Computed values

* Mo2 Nb6 Pt3 W1 (space group Immm, #71): r²SCAN average volume per atom 16.8 A^3/atom
* Cd3Hg2STe4 (space group R3m): PET-OMAD-S+D3(BJ) (machine-learned potential) G$_{Hill}$ 12.24 GPa, VRH Young's modulus 33.86 GPa, C$_{11}$ 69.24 GPa, C$_{12}$ 39.04 GPa, C$_{13}$ 35.76 GPa, C$_{33}$ 73.19 GPa